Calculated properties

NbCoPb [F-43m], (100) surface, no spin
functional: r²SCAN
surface energy: 1.9 J/m2

BaGe3Zn [I4mm, No. 107]
functional: r²SCAN
volume: 23 Å³/atom

AgK [Pm-3m, No. 221]
functional: r²SCAN
formation energy: 0.1 eV/atom

boron trioxide (B2O3) [P3121, No. 152]
functional: r²SCAN
density: 1.10 g/cm³
cohesive energy: 6.68 eV/atom
measured: B2O3 (amorphous): density = 1812 kg/m³ (298 K); B2O3 (phase not stated): cohesive energy = 6.467 eV per atom (heats of formation)

O1-nickel dioxide [P-3m1, No. 164], temperature: 600, bands: hse06, carriers: electrons, doping: 19
functional: AMSET without the carriers' screening of phonons (r²SCAN's bands fitted to HSE06's, with spin-orbit coupling)
mobility of electrons at 600 K by AMSET: 41 cm²/(V s)
mobility of electrons at 600 K by AMSET along the second-best axis: 51 cm²/(V s)
share of polar phonons in the pure crystal's scattering of electrons at 600 K: 83 %
rate at which polar phonons scatter electrons in the pure crystal at 600 K: 33.1 per ps
mobility with 10¹⁹ electrons per cm³ at 600 K by AMSET: 22 cm²/(V s)
conductivity with 10¹⁹ electrons per cm³ at 600 K by AMSET: 35 S/cm

CsO7P2Sb [C2, No. 5]
functional: r²SCAN
formation energy: -2.2 eV/atom

K2O7V2Zn [P42/mnm, No. 136]
functional: r²SCAN+rVV10
shear modulus: 19 GPa
Young's modulus: 49 GPa

Mn2NTe [P4/nmm, No. 129]
functional: r²SCAN
formation energy: -0.5 eV/atom

Cs2Hf3O8 [C2/m, No. 12], (100) slab
functional: r²SCAN
ionization potential: 2.8 eV

Sb4Th3 [I-43d, No. 220], temperature: 600, bands: hse06, carriers: electrons, doping: 19
functional: strained cells' stresses (r²SCAN)
longitudinal modulus, as AMSET was given it: 141 GPa

magnesium orthotellurate (Mg3TeO6) [R-3, No. 148], temperature: 300
functional: Boltzmann equation in r²SCAN
mean lattice thermal conductivity in r2SCAN at 300 K: 8.4 W/(m K)
lattice thermal conductivity in its worst direction at 300 K by the Boltzmann equation in r2SCAN: 8.39 W/(m K)
ratio of the best direction's lattice thermal conductivity to the worst's at 300 K by the Boltzmann equation in r2SCAN: 1.00
mean width of the phonons, as a share of their frequency, at 300 K by the Boltzmann equation in r2SCAN: 1.65 %
share of the lattice thermal conductivity that is tunnelling between modes at 300 K by the Boltzmann equation in r2SCAN: 7.22 %

Cs4NbInP4 [I222], temperature: 900, bands: hse06, carriers: holes, doping: 19
functional: AMSET without the carriers' screening of phonons (r²SCAN's bands fitted to HSE06's, with spin-orbit coupling)
Seebeck coefficient with 10¹⁹ holes per cm³ at 900 K by AMSET: 457 μV/K
peak power factor with holes at 900 K by AMSET: 1.4 μW/(cm K²)
peak power factor with holes at 900 K by AMSET along the best axis: 3.8 μW/(cm K²)
ratio of the best axis's peak power factor with holes at 900 K by AMSET to the worst axis's at that doping: 30.1
peak figure of merit with holes at 900 K for an assumed lattice: 0.12